Simulation summary

1. TbMn6Ge6 [P6/mmm]: DFT-r2SCAN density 8.09 g/cm³, energy relative to the most stable decomposition products 38 meV/atom, density of states at the Fermi level 0.26 per eV per atom
2. tetragonal Pt4Si [P4/nmm]: DFT-r2SCAN density 17.45 g/cm³, energy relative to the most stable decomposition products 4 meV/atom, atomization energy per atom 5.96 eV per atom, density of states at the Fermi level 0.45 per eV per atom
3. cubic Ba2SrUO6 [Fm-3m]: DFT-r2SCAN density 6.53 g/cm³, energy relative to the most stable decomposition products 74 meV/atom, atomization energy per atom 6.11 eV per atom
4. monoclinic Tm2RuSn2 [C2/m]: r2SCAN+rVV10 density 9.78 g/cm³, energy relative to the most stable decomposition products 21 meV/atom, density of states at the Fermi level 0.43 per eV per atom